At the HSE06 on r²SCAN geometries level, an In atom (neighbours O at 1.99, 2.05, 2.10 and 2.14 Å; nearest metal In at 3.16 Å; 4.4 Å from the defect) at an O vacancy (charge +1; the missing O was bonded to 2 In and 2 Zn; nearest metals In at 2.2 Å, Zn at 2.4 Å, In at 2.5 Å, Zn at 2.6 Å and Ga at 3.7 Å) in low-density amorphous InGaZnO4 (5.24 g/cm³) (remark: a learned potential made the glass; this form is never the stable one in HSE06) shows a net s spin on the atom (in its PAW sphere) of 0.003 electrons, a net p spin on the atom (in its PAW sphere) of 0.002 electrons and a net d spin on the atom (in its PAW sphere) of 0.001 electrons.